First-principles data

With r2SCAN, we obtain for a sheet of Janus PtSSe in P3m1 (3 layers) (remark: doubtful) a valence band maximum below the vacuum level of 5.83 eV. With PBE, we obtain for the (010) surface of monoclinic SnGeO₄ in No. 14 (4.7 Å thick film) a valence band maximum below the vacuum level of 8.16 eV.